Simulation summary

Compound	Symmetry	Method	Remark	me* [mₑ]
Sr2MgBi2	Cmc21	DFT (LDA)	-	0.05
Tl2HfBr2I4	C2/m	GLLB-SC	-	1.12
YGaAl2N4	#8	TASK	-	0.28
Zn2GeTe4	#82	r2SCAN+rVV10	doubtful	0.40
GaAl2P2Sb	#44	DFT-PBEsol	-	0.16
Sr2AuO2I	R-3m	DFT (r2SCAN)	-	0.61
AlAsO4	Cmmm	hybrid DFT (HSE06)	-	0.33
Ga3Al2P2Sb3	#160	r2SCAN+D3(BJ)	doubtful	0.43
HgCd3SSe3	#8	TASK	-	0.13
Mg2CdZnO4	Pmmm	r2SCAN+rVV10	-	0.25
AuCu2PS4	I-42m	DFT (r2SCAN)	-	0.19
Rb2NbSeCl5	I4mm	HLE16	doubtful	3.83
Sr2GaNbO6	#87	DFT-PBEsol	doubtful	1.56
BiAuTe2	#166	LAK	doubtful	0.17
CsFeF6	#166	r2SCAN+rVV10	doubtful	5.69
MgCd2ZnS4	P3m1	DFT-PBEsol	-	0.16
SrFe2S4	#87	HSE03	doubtful	1.17
FrLiCdTeSe	#20	DFT (r2SCAN)	-	0.19
Ga5PAs3Sb	#44	LAK	-	0.09
SiSTe	#14	r2SCAN+D3(BJ)	-	0.58
MgIn2Se2Te2	#5	TASK	-	0.28
CsMg4P2As	#123	PBEsol+D3(BJ)	-	0.32
ZrTi2Se3H3I3	#8	r2SCAN+rVV10	doubtful	1.00
Zn3SSeTe	Imm2	mTASK	-	0.19
SrCaAl4O8	#6	DFT-PBEsol	-	0.44
RbBaAs	P4/nmm	MGGAC	-	0.34
MgAg2SiS4	P-42m	DFT-PBEsol	doubtful	0.23
MgGeAs2	Pna21	rev-vdW-DF2	-	0.08
LiTaRuSn	#216	DFT-PBEsol	-	0.43
ZnAlAsO	#29	PBEsol+D3	-	0.11
YGaN2	#115	DFT-PBEsol	-	0.22
BaSnN2	#122	PBEsol+D3(BJ)	-	0.28